DFT-r2SCAN gives LiCuCrF6 in P42nm a magnetization M of 0.2 μ_B/atom. DFT-PBE gives NiCoC2O6 in R-3 ((10-10) plane strained biaxially by -1.6%) a magnetization M of 0.1 μ_B/atom.